Calculated properties

monoclinic Pr₂C₂S (No. 15) / r²SCAN+rVV10 (remark: 4f levels left out) / computed band gap 0.00 eV
PbMgCdO4 (Imma) / HSE06 / computed band gap 2.03 eV
tetragonal CaNiC (No. 131) / r2SCAN / computed band gap 0.08 eV
hexagonal Zr₅Al₃C (No. 193) / HSE06 / computed band gap 0.00 eV